Calculated properties

We ran r2SCAN on the (211) surface of PtCu (Fd-3m) and found that its E_surf is 1.86 J m⁻².